Calculated properties

## Mg1 Mn2 O8 in P-3m1
PET-OMat-S+D3(BJ) (machine-learned potential) results
lowest optical phonon frequency at Γ (imaginary shown as negative): -60.94 1/cm

## Mo1 N4 Ti1 V2 in P-6m2
DFT (PBEsol) results
lowest optical phonon frequency at Γ (imaginary shown as negative): 164.7 1/cm

## Fe7Ni in P2/m
MACE-MPA-0 (machine-learned potential) results
lowest optical phonon frequency at Γ (imaginary shown as negative): 88.92 1/cm

## ZnSe in P63mc
r2SCAN meta-GGA results
lowest optical phonon frequency at Γ (imaginary shown as negative): 21.48 1/cm

## HfTiNbGe in P4mm
DFT (PBEsol) results
lowest optical phonon frequency at Γ (imaginary shown as negative): 138.1 1/cm

## Ba1 Cd1 O2 in P4/mmm
MACE-MPA-0 (machine-learned potential) results
lowest optical phonon frequency at Γ (imaginary shown as negative): -166.0 1/cm

## C2H10N2O5 in P21212, at 2 GPa
HSE06+D3(BJ) results
lowest optical phonon frequency at Γ (imaginary shown as negative): 73.14 1/cm

## C1 Mo3 N3 Nb1 in Amm2
PET-OMat-S (machine-learned potential) results
lowest optical phonon frequency at Γ (imaginary shown as negative): 58.51 1/cm

## Cl6 In1 Rb1 Zn1 in P312
r2SCAN meta-GGA results
lowest optical phonon frequency at Γ (imaginary shown as negative): 59.87 1/cm

## Ba2 Ni1 Pd1 Sb2 in P-6m2
DFT (PBEsol) results
lowest optical phonon frequency at Γ (imaginary shown as negative): 49.71 1/cm

## Ni4Au3In3 in P2/m
MACE-MPA-0 (machine-learned potential) results
lowest optical phonon frequency at Γ (imaginary shown as negative): 43.60 1/cm

## Cl2 Zn1, nanosheet, +1.5% in-plane biaxial strain
PBEsol+U results
lowest optical phonon frequency at Γ (imaginary shown as negative): 127.6 1/cm

## Hf1 Si3 Ti2 in C2/c
PET-OMat-S (machine-learned potential) results
lowest optical phonon frequency at Γ (imaginary shown as negative): 117.3 1/cm

## Al1 Fe1 Mn1 Ru1 in F-43m
MACE-MPA-0 (machine-learned potential) results
remark: not the ground state
lowest optical phonon frequency at Γ (imaginary shown as negative): 189.8 1/cm

## ZnIrF6 in P-31c
HSE06 hybrid DFT results
lowest optical phonon frequency at Γ (imaginary shown as negative): 40.18 1/cm

## KVCl6 in F-43m
SevenNet-0 (machine-learned potential) results
lowest optical phonon frequency at Γ (imaginary shown as negative): 19.44 1/cm

## Lu2 N3 O1 Ta1 in Immm
DFT (PBEsol) results
lowest optical phonon frequency at Γ (imaginary shown as negative): -352.1 1/cm

## Pd2 Sb1 Zr1 in P63/mmc
PET-OMat-S (machine-learned potential) results
lowest optical phonon frequency at Γ (imaginary shown as negative): 55.45 1/cm

## Ir1 N1 V3 in Pm-3m
HSE06 hybrid DFT results
lowest optical phonon frequency at Γ (imaginary shown as negative): 126.4 1/cm

## K5AgO2Te in P4/mmm
MACE-MPA-0 (machine-learned potential) results
lowest optical phonon frequency at Γ (imaginary shown as negative): 63.96 1/cm

## Ba2 Ca1 O6 Ru1 in I4/m
MACE-MPA-0 (machine-learned potential) results
remark: not the ground state
lowest optical phonon frequency at Γ (imaginary shown as negative): 13.69 1/cm

## Co5 Mn1 Zn6 in Cmmm
PET-OMat-S (machine-learned potential) results
lowest optical phonon frequency at Γ (imaginary shown as negative): 13.37 1/cm

## Cd1 Cl3 H3 S1 in Pm
PET-MAD-S 1.6+D3(BJ) (machine-learned potential) results
lowest optical phonon frequency at Γ (imaginary shown as negative): 52.53 1/cm

## Fe2 P2 U1 in P4/nmm, biaxially strained by +1.5% in the (001) plane, cell otherwise fixed
DFT (PBEsol) results
lowest optical phonon frequency at Γ (imaginary shown as negative): 67.82 1/cm

## Hg2PoTe in P4/mmm, +2% uniaxial strain along [110]
PET-MAD-S 1.6 (machine-learned potential) results
lowest optical phonon frequency at Γ (imaginary shown as negative): 22.76 1/cm

## C2H6Br5SeTa in Cmc21, at 4 GPa
PET-OMat-S+D3(BJ) (machine-learned potential) results
lowest optical phonon frequency at Γ (imaginary shown as negative): 16.10 1/cm

## Fe1 Nb2 O6 in P42/mnm
CHGNet 0.3.0 (machine-learned potential) results
lowest optical phonon frequency at Γ (imaginary shown as negative): -86.55 1/cm

## Ag1 In3 P2 Te2 in P-4m2
PBEsol+D3(BJ) results
lowest optical phonon frequency at Γ (imaginary shown as negative): 21.96 1/cm

## YRhC in P42/mmc
PET-OMat-S (machine-learned potential) results
lowest optical phonon frequency at Γ (imaginary shown as negative): 66.98 1/cm

## C16H22Br6F2N2Si in P-1
DFT-LDA results
lowest optical phonon frequency at Γ (imaginary shown as negative): 27.08 1/cm
mean high-frequency relative permittivity: 3.302
isotropically averaged refractive index n(λ → ∞): 1.817

## Ce1 Pt2 Zn3 in P6/mmm
MACE-MPA-0 (machine-learned potential) results
lowest optical phonon frequency at Γ (imaginary shown as negative): 71.37 1/cm

## Al2 O7 Si2 in Fd-3m
DFT (PBEsol) results
lowest optical phonon frequency at Γ (imaginary shown as negative): -186.1 1/cm
mean high-frequency relative permittivity: 3.591
isotropically averaged refractive index n(λ → ∞): 1.895
optical birefringence (extraordinary minus ordinary): 0.000
measured: Al2 O7 Si2 (high-pressure phase): refractive index = 1.757 (at 589 nm, mean index, synthesised above about 100 kbar, possible OH content)